Task: estimate the r²SCAN ΔSCF result for an O atom (bonded to 3 Hf at 2.04 to 2.33 Å and 1 W at 2.06 Å; 2.1 Å into the monoclinic HfO2(010) from the electrode's outer plane) in a stack of monoclinic HfO2(010) between W(110) electrodes (remark: atoms' shifts narrowly missed their lab check; one small model of the interface; the oxide's binding energies are probably too high).
Answer: EB(O 1s) relative to EF, calibrated to one measured peak 530.73 eV

Task: estimate the HSE06 ΔSCF on r²SCAN+rVV10 geometries result for a surface O atom (bonded to 2 Al, and to Si of the adsorbate; accepting an H bond from O; 0.2 Å above the adsorbate-free surface's top heavy atom) beside the adsorbed product of the step O-H* + SiHCl3 → O-SiHCl2* + HCl on hydroxylated (0001) surface of α-Al2O3 with a bridging OH density of 15.3 nm⁻² (adsorbed at a surface density of 0.73 × 10¹⁴ per cm²) (remark: its lab check passed, but had no case like this; the product may have lower forms).
Answer: BE(O 1s) relative to E_vac of the surface prior to adsorption (single-line experimental calibration) 535.32 eV and O 1s binding energy shift relative to the substrate peak 1.16 eV

Task: estimate the r²SCAN ΔSCF on r²SCAN+rVV10 geometries result for a surface O atom (bonded to Si, and to Ta of the adsorbate; 0.3 Å below the adsorbate-free surface's top heavy atom) beside the adsorbed product of the step O-TaCl4* + H2O → O-TaCl3(OH)* + HCl (earlier: TaCl5 binds at O-H and loses Cl as HCl) on α-cristobalite SiO2(101) with 4.9 single silanols per nm² (coverage 0.61 per nm²) (remark: its lab check passed, but had no case like this; the product may have lower forms).
Answer: BE(O 1s) relative to E_vac of the surface prior to adsorption (single-line experimental calibration) 537.71 eV, O 1s binding energy shift relative to the substrate peak -0.26 eV, O 1s BE shift from the substrate line (initial-state part only) 0.68 eV and O 1s core-level shift from the substrate line (final-state part only) -0.94 eV

Q: What does PBEsol ΔSCF on r²SCAN+rVV10 geometries give for a surface O atom (bonded to 2 H and Hf; donating an H bond to O; 0.4 Å above the adsorbate-free surface's top heavy atom) beside reacted tBuCOOH (split into C5H9O2 (on Hf) and H (on O)) on OH-terminated m-HfO2(-111) (terminal OH: 2.3 nm⁻², bridging OH: 2.3 nm⁻²) (adsorbed at a surface density of 0.76 × 10¹⁴ per cm²) (remark: its lab check passed, but had no case like this; other products may be lower)?
A: The BE(O 1s) relative to E_vac of the surface prior to adsorption (single-line experimental calibration) is 538.37 eV and the O 1s binding energy shift relative to the substrate peak is 3.03 eV.

Q: What does HSE06 ΔSCF on r²SCAN+rVV10 geometries give for a surface O atom (bonded to Ga and In, and to Al of the adsorbate; 0.2 Å below the adsorbate-free surface's top heavy atom) beside reacted AlMe3 (split into C2H6Al (on O and Zn) and CH3 (on In)) on clean a-InGaZnO4 slab (adsorbed at a surface density of 0.86 × 10¹⁴ per cm²) (remark: its lab check passed, but had no case like this; one small patch, and a learned potential made the glass; other products may be lower)?
A: The BE(O 1s) relative to E_vac of the surface prior to adsorption (single-line experimental calibration) is 536.74 eV and the O 1s binding energy shift relative to the substrate peak is 0.70 eV.